DFT-PBEsol gives SnPbS<sub>2</sub> (P4/mmm, No. 123) a maximum phonon frequency at Γ (simulation cell) of 144.9 cm^-1.
DFT-PBE predicts that the (10-10) surface of Na<sub>3</sub>LiI<sub>4</sub> (R-3m, No. 166) (5.2 Å thick film) has an average nearest-neighbour interatomic distance of 2.963 Å, an extent of the slab's atomic coordinates along the surface normal of 4.139 Å and a closest atom–atom distance of 2.680 Å.
DFT (LDA) predicts that the (100) surface of E-phase TiNiSi (12.2 Å thick film) has a DOS within ~0.2 eV of E<sub>F</sub> of 0.576 states/eV per atom.
DFT-PBE predicts that TiNbO<sub>4</sub> (I-4m2, No. 119) has a DOS within ~0.2 eV of E<sub>F</sub> of 0.559 states/eV per atom, a spin polarisation near the Fermi level of 61.87 % and a maximum site-projected spin moment of 0.416 Bohr magnetons.
DFT (LDA) gives the (001) surface of CuAl<sub>5</sub> (P2/m, No. 10) (13.3 Å thick film) an average nearest-neighbour interatomic distance of 2.644 Å, an extent of the slab's atomic coordinates along the surface normal of 11.70 Å and a closest atom–atom distance of 2.569 Å.
DFT-PBE predicts that the (110) surface of Ti<sub>2</sub>NbN<sub>3</sub> (I4/mmm, No. 139) (8.6 Å thick film) has a work function φ of 2.88 eV.
DFT (LDA) predicts that the (11-20) surface of TiMoC<sub>2</sub> (R-3m, No. 166) (6.1 Å thick film) has a DOS within ~0.2 eV of E<sub>F</sub> of 0.532 states/eV per atom.
DFT-PBE gives the (100) surface of Pt<sub>2</sub>GeSi (Pmn2<sub>1</sub>, No. 31) (7.2 Å thick film) (remark: doubtful: it includes the strain energy of another functional's geometry) a surface energy per unit area of 1.24 J/m².
Experiment gives NbSi2 (P6222) a work function of 4.19 eV (298 K). DFT-PBEsol gives the (0001) surface of C40 NbSi2 (P6222) (6.6 Å film) a work function φ of 4.13 eV.
Experimentally, CsH2PO4 (P21/m) has a formation enthalpy of -374 kcal/mol (298 K). MACE-MPA-0+D3(BJ) (machine-learned potential) gives cesium dihydrogen phosphate (P2<sub>1</sub>/m, No. 11) an enthalpy of formation of -2.06 eV atom⁻¹.
DFT-PBEsol predicts that the (100) surface of rutile-type tungsten dioxide (9.9 Å thick film) has an average nearest-neighbour interatomic distance of 1.937 Å, an extent of the slab's atomic coordinates along the surface normal of 10.06 Å and a closest atom–atom distance of 1.882 Å.
DFT-PBE predicts that RbKH<sub>2</sub> (R-3m, No. 166) has a calculated widest band gap in the vicinity of the Fermi level of 3.114 eV and a calculated gap between the highest occupied and lowest unoccupied levels of 3.114 eV.
PBE+D3(BJ) predicts that a Cl-for-S substitution (next to 3 Sn) in TiSnS<sub>2</sub>Te<sub>2</sub> (P3m1, No. 156) (substitution level 1/8) has a ΔE<sub>sub</sub> of -0.50 eV.
DFT-PBEsol gives an In-for-Tl substitution in antiperovskite Y<sub>3</sub>TlC (substitution level 1/8) a calculated gap between the highest occupied and lowest unoccupied levels of 0.000 eV.
MS2 gives KZn₄AsO₃ (P6̄m2) (remark: doubtful: it includes the strain energy of another functional's geometry) an enthalpy of formation of -0.87 eV atom⁻¹.
MACE-MPA-0 (machine-learned potential) predicts that a neutral native As interstitial in Al<sub>2</sub>PAs (P3m1, No. 156) (supercell size: 36 atoms, reference: pure elements) has an E<sub>f</sub> of 2.56 eV.